Simulation summary

Li_Al-Ga_Al in wurtzite AlN (space group P6₃mc, hexagonal) (charge +1, spin 3/2, about Cs symmetry, nucleus: Al with 4 N at 1.87 to 1.89 Å, 3.81 Å from the atom with the most spin, mean of 2 alike) was studied in HSE (remark: the isotropic part lacks core polarization), where its isotropic ²⁷Al HFCC equals -8.84 MHz and its ²⁷Al anisotropic hyperfine constant b (A∥ = a + 2b) equals 0.41 MHz. Within HSE, La_Al-Cl_O in sapphire (Al₂O₃) (charge 0, spin 1/2, about C1 symmetry, nucleus: Al with 5 O at 1.79 to 1.95 Å and 1 Cl at 2.25 Å, 3.4 Å from the atom with the most spin) (remark: this charge is never the stable one; the isotropic part lacks core polarization) is found to have an isotropic ²⁷Al HFCC of 60.5 MHz and a ²⁷Al anisotropic hyperfine constant b (A∥ = a + 2b) of 1.32 MHz.